First-principles data

[DFT-PBEsol] Sb3Te2 (R-3m), I substituting for Te, 1 in 26: ΔE_sub = -0.57 eV
[DFT-HSE06] KC (I41/acd), Si substituting for C, 1 in 16: ΔE_sub = 1.63 eV